Within DFT-PBEsol, Co2Pt5Ni3Si5 (R3m) is found to have a formation energy from the elements of -0.2 eV/atom.

Cd₄SnSiO₈ (P3m1, #156) was studied in DFT-r2SCAN, where its formation energy from the elements equals -1.7 eV/atom.

Within OFR2, AgIn₃As₂Te₂ (P4̄m2, #115) (+2.25% shear deformation between [001] and [100]) is found to have an elastic strain energy of 1.103 meV/atom and a shear stress τ of 0.517 GPa.

Ni₃In (P6₃/mmc, #194) ((0001) biaxial strain, ε = +3%) was studied in DFT-r2SCAN, where its electronic density of states near the Fermi level (within about 0.2 eV) equals 0.799 states/eV per atom, its spin polarisation in the vicinity of the Fermi level equals -53.78 % and its largest on-site spin moment equals 0.296 Bohr magnetons.

Within v2-sregTM, Sc₄AgGa₂In (R3̄m, #166) (P = 12 GPa) is found to have an electronic density of states near the Fermi level (within about 0.2 eV) of 0.798 states/eV per atom.

Gd₂SbO₂ (I4/mmm, #139) was studied in DFT-r2SCAN, where its electronic density of states near the Fermi level (within about 0.2 eV) equals 0.134 states/eV per atom, its spin polarisation in the vicinity of the Fermi level equals -2.24 % and its largest on-site spin moment equals 6.754 Bohr magnetons.

Within DFT-HSE06, Ba₃Cd₂P₄ (C2/m, #12) is found to have a formation energy from the elements of -0.8 eV/atom.

CaIrGaSn (Cmc2₁, #36) (P = 2 GPa) was studied in DFT-r2SCAN, where its atomic volume equals 20 A^3/atom.